Computed values

r2SCAN+rVV10 gives Mo2VReTe8 (space group No. 44) (biaxial ε∥ = +1%, (010) plane) an a of 3.569 Å, a length of lattice vector b of 28.12 Å, a cell parameter along the c axis of 6.197 Å, a density of 7.741 g cm⁻³, an average nearest-neighbor distance of 2.708 Å and a shortest Re–neighbor distance in the first coordination shell of 2.692 Å.